Simulation summary

Calculations on Ba2Ag5LaSe5S (Cm) with PBEsol yield a lowest optical phonon at the zone centre (negative if imaginary) of 34.71 cm⁻¹. Calculations on scheelite-type lutetium vanadate (I4$_{1}$/a, No. 88) ((110) biaxial strain, ε = +1.2%) with r²SCAN yield a lowest optical phonon at the zone centre (negative if imaginary) of 107.7 cm⁻¹, a mean electronic relative permittivity of 4.804 and a long-wavelength refractive index (mean over directions) of 2.192. Calculations on HfSiGe$_{2}$O$_{8}$ (Cmmm, No. 65) with PET-OMAD-S (machine-learned potential) yield a lowest optical phonon at the zone centre (negative if imaginary) of 39.20 cm⁻¹. With PBEsol, we obtain for SnPb3S3Se (R3m) a lowest optical phonon at the zone centre (negative if imaginary) of 34.99 cm⁻¹. Calculations on Ca$_{2}$RhCuN (P4/mmm, No. 123) with HSE06 yield a lowest optical phonon at the zone centre (negative if imaginary) of 46.50 cm⁻¹. Calculations on Ba$_{5}$Sb$_{2}$OSe (P4/mmm, No. 123) with PBEsol yield a lowest optical phonon at the zone centre (negative if imaginary) of -90.09 cm⁻¹. With rVV10, we obtain for SbNS$_{2}$F$_{6}$ (C2/m, No. 12) (at a pressure of 3 GPa) a lowest optical phonon at the zone centre (negative if imaginary) of 68.41 cm⁻¹. Calculations on InGa$_{3}$Te$_{3}$Se (P3m1, No. 156) ((0001) biaxial strain, ε = -1.5%) with PET-OMat-S+D3(BJ) (machine-learned potential) yield a lowest optical phonon at the zone centre (negative if imaginary) of 19.49 cm⁻¹. With LDA, we obtain for 2H-WSe2 (P63/mmc) (+1.5% shear strain between [11-20] and [0001]) a lowest optical phonon at the zone centre (negative if imaginary) of 29.06 cm⁻¹. With PBEsol, we obtain for GeS2 (P3121) a lowest optical phonon at the zone centre (negative if imaginary) of 49.94 cm⁻¹. Calculations on FeB-type hafnium monosilicide (at a pressure of 7.5 GPa) with r²SCAN yield a lowest optical phonon at the zone centre (negative if imaginary) of 121.0 cm⁻¹. With r²SCAN, we obtain for ScPt$_{2}$Zn$_{3}$ (P6/mmm, No. 191) ((0001) biaxial strain, ε = +1%) a lowest optical phonon at the zone centre (negative if imaginary) of 48.74 cm⁻¹. Calculations on SnGeSeTe (R3m, No. 160) with PET-OMat-S (machine-learned potential) yield a lowest optical phonon at the zone centre (negative if imaginary) of 51.48 cm⁻¹, a mean lattice thermal conductivity at 300 K of 1.738 W/(m K), a lattice thermal conductivity across the c axis at 300 K of 2.010 W/(m K), a lattice thermal conductivity along the c axis at 300 K of 1.194 W/(m K) and a mean lattice thermal conductivity at 300 K with a single isotope of each element of 1.760 W/(m K). Calculations on arsenopyrite-type FeAsTe (-3% [010] uniaxial strain) with N12 yield a lowest optical phonon at the zone centre (negative if imaginary) of 101.3 cm⁻¹. With PET-OMat-S (machine-learned potential), we obtain for Ni$_{5}$Ag (P4/mmm, No. 123) a lowest optical phonon at the zone centre (negative if imaginary) of 84.95 cm⁻¹. Calculations on Cd4HgSe2Te3 (Imm2) with PET-OMat-S (machine-learned potential) yield a lowest optical phonon at the zone centre (negative if imaginary) of 23.54 cm⁻¹. With CHGNet 0.3.0+D3(BJ) (machine-learned potential), we obtain for 2H-tin(IV) sulfide ((10$\bar{1}$0) biaxial strain, ε = -1.6%) a lowest optical phonon at the zone centre (negative if imaginary) of 139.5 cm⁻¹. Calculations on Sc$_{2}$YAlN$_{4}$ (P3m1, No. 156) with HSE06 yield a lowest optical phonon at the zone centre (negative if imaginary) of 133.9 cm⁻¹. Calculations on TaGa$_{2}$Al$_{3}$ (P$\bar{4}$m2, No. 115) with HSE06 yield a lowest optical phonon at the zone centre (negative if imaginary) of 96.53 cm⁻¹. With PBEsol, we obtain for TiSi$_{4}$C$_{5}$ (I$\bar{4}$, No. 82) a lowest optical phonon at the zone centre (negative if imaginary) of 284.4 cm⁻¹. With MACE-MPA-0 (machine-learned potential), we obtain for Na$_{2}$TaNbO$_{6}$ (Imm2, No. 44) a lowest optical phonon at the zone centre (negative if imaginary) of -110.9 cm⁻¹. With SG4, we obtain for AgHg$_{2}$GaTe$_{4}$ (I$\bar{4}$2m, No. 121) a lowest optical phonon at the zone centre (negative if imaginary) of 22.41 cm⁻¹. Calculations on Cs4TlCl5 (I4) with r²SCAN yield a lowest optical phonon at the zone centre (negative if imaginary) of 32.34 cm⁻¹, a mean electronic relative permittivity of 2.559, a long-wavelength refractive index (mean over directions) of 1.600 and a birefringence (extraordinary less ordinary index) of -0.001. Calculations on 1T-hafnium(IV) selenide (uniaxial strain ∥ [1$\bar{1}$00]: +1.6%, transverse dimensions constant) with vdW-DF3-opt1 yield a lowest optical phonon at the zone centre (negative if imaginary) of 92.42 cm⁻¹.